Computed values

Fe3 Mn2 Ni3 Pt2 (1 1 0) surface [P4mm], 5.5 Å thin film
functional: DFT-PBEsol
remark: not the ground state
WF: 4.8 eV

Al4 Co1 Fe3 Mn4 [I4mm]
functional: N12
volume: 11 Å³ per atom

Hf6CuZn5 [Immm], (001) surface, 20.7 Å film
functional: DFT-HSE06
density of states within about 0.2 eV of the Fermi energy: 0.491 states/eV per atom

C5 Cr2 Ta2 Ti1 [R3m], Nb substituting for Ti, substituted fraction x = 1/4
functional: DFT-PBEsol
remark: not the ground state; doubtful: the cells may differ in a second way, such as a distortion that only some of them made, so their differences needn't come from the stated change
density of states within about 0.4 eV of the Fermi energy: 0.491 states/eV per atom
degree of spin polarisation around E_F: 31.54 %
largest on-site spin moment: 1.417 μ_B

H2 Lu1 O2 S2 Y1 [Pm]
functional: DFT-PBEsol
volume: 15 Å³ per atom

Ge11 Si1 [P31m], neutral interstitial Li, 72-atom cell, Ge-rich growth conditions
functional: DFT-PBEsol
formation energy: -0.1 eV

Ta12SbAs17P6 [Cm]
functional: r²SCAN+SOC
density of states within about 0.4 eV of the Fermi energy: 0.125 states/eV per atom

Ta2AgAl3 [P63/mmc], (10-10) surface, 9.0 Å film
functional: DFT-r2SCAN
surface energy σ: 2.2 J/m^2

Ca3 Cu8 Ga3 [P-1], neutral Cu-on-Ga antisite defect (4-fold site), simulation box of 28 atoms
functional: DFT-HSE06
density of states within about 0.4 eV of the Fermi energy: 0.325 states/eV per atom

Ag5 F8 K3 [Amm2]
functional: DFT-r2SCAN
formation enthalpy: -1.8 eV per atom

Hf1 Mg2 O4 [C2/m]
functional: DFT-HSE06
shortest interatomic distance: 1.956 Å

Bi1 Te1 Y2 (11-20) surface [R-3m], 10.9 Å thin film
functional: SG4
density of states within about 0.2 eV of the Fermi energy: 0.538 states/eV per atom

Ag1 Al2 Mg1 Sr1 [Imm2]
functional: DFT-PBEsol
formation enthalpy: -0.2 eV per atom

Au4 Ti1 [C2/m], Li substituting for Ti, substituted fraction x = 1/6
functional: DFT-r2SCAN
density of states within about 0.4 eV of the Fermi energy: 0.372 states/eV per atom

Cu2Al2S3Se [C2], Mn substituting for Cu, 1 in 8
functional: DFT-r2SCAN
ΔE_sub: 0.7 eV

C1 Ca1 Fe1 (1 0 0) surface [P4/nmm], 12.0 Å thin film
functional: optB86b-vdW
density of states within about 0.2 eV of the Fermi energy: 0.564 states/eV per atom

Co1 Nb1 Ti2 [P4/mmm]
functional: PET-OMat-S (machine-learned potential)
volume: 15 Å³ per atom

germanium phosphide, ultrathin sheet
functional: DFT (LDA)
electron affinity: 4.7 eV

InGa3Se3S [Pm], sheet, 2 layers
functional: SCAN+rVV10
remark: doubtful
electron affinity: 3.8 eV

ε-nickel nitride, Sn substituting for Ni, substituted fraction x = 1/18
functional: optB88-vdW
density of states within about 0.4 eV of the Fermi energy: 0.591 states/eV per atom

Mo2C [P-31m], Ge substituting for C (site 2 of 2), 1 in 9
functional: DFT-r2SCAN
cell parameter a: 5.296 Å
cell length c: 4.814 Å
doped-site bond distance d_avg, averaged over the 6 nearest neighbours: 2.398 Å
relative variation of the volume per atom: 4.454 %

potassium hexafluoroarsenate (11-20) surface [R-3m], 11.2 Å thin film
functional: r²SCAN+D3(BJ)-ATM
surface energy σ: 0.2 J/m^2

Au3 Pd8 (0 0 1) surface [C2/m], 9.7 Å thin film
functional: SG4
density of states within about 0.2 eV of the Fermi energy: 1.677 states/eV per atom

Ga2 In1 Se1 Te2 [Cm]
functional: rev-vdW-DF2
reciprocal of the direction-averaged inverse hole effective mass: 0.392 mₑ

Al1 Ca2 Pt3 Si4 [C222], Ni substituting for Pt (4-fold site), substituted fraction x = 1/9
functional: DFT-HSE06
ΔE_sub: 1.4 eV

Hf1 Pt2 S2 Se4 [P3m1], neutral vacant Se site (site 3 of 4), simulation box of 36 atoms
functional: MS0
calculated gap between the highest occupied and lowest unoccupied levels: 0.062 eV

Al1 As2 Ga6 P5 [Cm], neutral vacant P site (site 5 of 5), simulation box of 42 atoms
functional: HSE12
calculated largest energy gap near the Fermi level: 0.794 eV
calculated gap between the highest occupied and lowest unoccupied levels: 0.628 eV
total magnetic moment per cell: 1 μ_B
largest on-site spin moment: 0.175 μ_B

D024 TiPd3 [P63/mmc], Ru substituting for Ti (site 1 of 2), 1 in 12
functional: DFT-PBEsol
ΔE_sub: 3.8 eV

K2Zn3O4 [C2/c], neutral H interstitial, 36-atom cell
functional: DFT-r2SCAN
maximum host-atom displacement Δr_max: 0.716 Å

ordered Hg0.2Zn0.8Te (1 0 0) surface [I-4m2], 4.4 Å thin film
functional: DFT-HSE06
E_vac − E_VBM: 5.6 eV

Si6 Ta1 V1 W1 (1 1 0) surface [Fmm2], 7.9 Å thin film
functional: DFT-PBEsol
calculated band gap: 0.0 eV

GaAlBi2 [R3m]
functional: DFT-r2SCAN
cell parameter a: 4.500 Å
cell length c: 22.03 Å